DFT results

trigonal GaAl5P5Sb (P3m1) was studied in HSE06 hybrid DFT, where its calculated minimum vertical band gap equals 0.919 eV.
Within GW (G0W0@r²SCAN), orthorhombic GaAlPAs (Pmm2) is found to have a calculated minimum vertical band gap of 2.258 eV.
Within r2SCAN meta-GGA, rhombohedral Rb2KAu3Sb2 (R-3m) (lattice fixed to that of Rb2KAg3Sb2) is found to have a calculated minimum vertical band gap of 1.575 eV.
Within HSE06 hybrid DFT, trigonal InAl5As3P3 (P3m1) (-0.75% strain applied along the [11-20] axis) is found to have a calculated minimum vertical band gap of 2.010 eV, a harmonic average of the effective mass of holes over crystal directions of 0.327 mₑ, a strain energy per atom of 0.477 meV per atom and a uniaxial stress (tension positive) of -0.896 GPa.
Within GW (G0W0@r²SCAN), triclinic C3H20Cl2N2O5Pt (P-1) (at 0.5 GPa) is found to have a calculated minimum vertical band gap of 4.738 eV.
As measured, unstrained ZnS (2H, P63mc) has a band gap of 3.91 eV (2 K, gap at Gamma). Within HSE06 hybrid DFT, wurtzite ZnS (P63mc) (-1.5% biaxial strain in the (11-20) plane) is found to have a calculated minimum vertical band gap of 3.465 eV.
trigonal CaZrSeO6 (P312) (biaxially strained by +1.6% in the (11-20) plane) was studied in HSE06 hybrid DFT, where its calculated minimum vertical band gap equals 4.049 eV, its strain energy per atom equals 3.381 meV per atom and its mean in-plane stress (negative in compression) equals 2.533 GPa.
Within PBE0@PBE, hexagonal MgMoN2 (P63/mmc) is found to have a calculated minimum vertical band gap of 2.997 eV.
trigonal PbMg5Se4Te2 (P3m1) was studied in DFT (PBEsol), where its calculated minimum vertical band gap equals 1.553 eV.
tetragonal PbSrTi2O6 (P4/mmm) (at 6 GPa) was studied in LDA (VWN), where its calculated minimum vertical band gap equals 2.033 eV.
Within DFT-LDA, trigonal Sn2Pt3S5Se5 (P3m1) is found to have a calculated minimum vertical band gap of 0.892 eV.
Experimentally, unstrained GeSe2 (P21/c) has a band gap of 2.5 eV (crystalline). Within B3PW91, GeSe2 (I-42d) (on the lattice of GeS2) is found to have a calculated minimum vertical band gap of 2.975 eV.